α-cristobalite SiO2(101) with 4.9 single silanols per nm², band of the antisymmetric N-C stretch of CH3 bonded to N (3 modes per cell) at the reacting site after the step Zn-O-H* + Hf(NMe2)4 → Zn-O-Hf(NMe2)3* + HNMe2 (earlier: ZnMe2 binds at O-H and loses Me as CH4, then H2O replaces the grafted group's Me with OH, releasing CH4), 1.6 nm² cell
functional: rev-vdW-DF2
remark: not checked against measurements; the product may have lower forms
per-cell infrared absorption intensity for light polarized normal to the surface: 37 km/mol

amorphous InGaZnO4 surface with 6.9 OH groups per nm², band of the Ga-O stretch of OH bonded to Ga (the lower in wavenumber of 2 such; one mode per cell) at the reacting site after the step O-ZrCl3* + H2O → O-ZrCl2(OH)* + HCl (earlier: ZrCl4 binds at O-H and loses Cl as HCl), cell area 1.2 nm²
functional: r2SCAN+rVV10
remark: not checked against measurements; one small patch, and a learned potential made the glass; other bonds also changed, which the equation doesn't show; the product may have lower forms
per-cell infrared absorption intensity for light polarized normal to the surface: 5.5 km/mol